Simulation summary

- a-In-Zn-O (cation ratio In:Zn = 1:1), sample 5, generated by quenching, no defect introduced: LAK ΔSCF on r2SCAN geometries (remark: such values missed their lab check; a learned potential made the glass) Δ(ΔBE) vs. crystalline In2O3 (mean O 1s BE minus mean In 3d BE) -0.08 eV, Δ(ΔBE) vs. crystalline ZnO (mean O 1s BE minus mean Zn 2p BE) -0.53 eV
- a-InGaZnO (In:Ga:Zn = 2:1:2), sample 7, generated by quenching, no defect introduced: LAK ΔSCF on r2SCAN geometries (remark: such values missed their lab check; a learned potential made the glass) Δ(ΔBE) vs. crystalline In2O3 (mean O 1s BE minus mean In 3d BE) 0.13 eV, shift in the mean binding-energy separation (O 1s minus Ga 2p) with respect to crystalline β-Ga2O3 -0.39 eV, Δ(ΔBE) vs. crystalline ZnO (mean O 1s BE minus mean Zn 2p BE) -0.41 eV
- a-In-Ga-O (cation ratio In:Ga = 1:5), sample 8, generated by quenching, no defect introduced: LAK ΔSCF on r2SCAN geometries (remark: such values missed their lab check; a learned potential made the glass) Δ(ΔBE) vs. crystalline In2O3 (mean O 1s BE minus mean In 3d BE) 0.30 eV, shift in the mean binding-energy separation (O 1s minus Ga 2p) with respect to crystalline β-Ga2O3 -0.16 eV
- a-In-Ga-O (cation ratio In:Ga = 1:1), undefected: r2SCAN ΔSCF (remark: such values missed their lab check; a learned potential made the glass) Δ⟨BE(O 1s) − BE(In 3d)⟩ vs crystalline In2O3, max over 8 quenched samples 0.18 eV, spread (1 SD) of the change in the mean O 1s − In 3d core-level binding energy separation among 8 quenched structures 0.06 eV